Calculated properties

Formula & Case & Theory & Remark & Log10 of the uptake rate on W(110) over that on SiOCH (250 °C) & Log10 of the uptake rate on W(110) over that on SiOCH (350 °C) \\
\hline
pristine W(110) against a methylated amorphous SiO$_2$ model of SiOCH bearing 2.8 Si-CH$_3$ and 1.4 OH groups per nm² & initial uptake of bis(ethylcyclopentadienyl)ruthenium after the inhibitor acetylacetone (enol) (100 Pa; a layer with a one-molecule gap in each cell wherever it stays), precursor supplied at 10 Pa & transition-state theory on rev-vdW-DF2//r2SCAN+rVV10 (no better than guessing on published processes) & this method missed its lab check on sticking probabilities; first steps on ideal surfaces, not a film's selectivity; one patch of a glass that a learned potential made; the slab may have a lower form; this approach missed its lab check on selectivity; uptake on SiOCH may be too high; uptake on W(110) may be too high & 17.8 & 15.0 \\